Computed values

Compound  Space group  Theory  Result
Ba4Si3Br2  No. 14  r²SCAN+rVV10  mean Bader charge (Ba) 1.26 e; mean Bader charge (Si) -1.14 e; mean Bader charge (Br) -0.81 e
Al4Ni2YCa  No. 38  r²SCAN  mean Bader charge (Ca) 1.32 e; mean Bader charge (Y) 1.60 e; mean Bader charge (Ni) -3.07 e; mean Bader charge (Al) 0.81 e
ZnFeCaP  No. 129  r²SCAN  mean Bader charge (Ca) 1.38 e; mean Bader charge (Fe) 0.40 e; mean Bader charge (Zn) -0.45 e; mean Bader charge (P) -1.33 e
BaCoGa3  Pm-3m  r²SCAN  mean Bader charge (Ba) 1.00 e; mean Bader charge (Co) -0.59 e; mean Bader charge (Ga) -0.14 e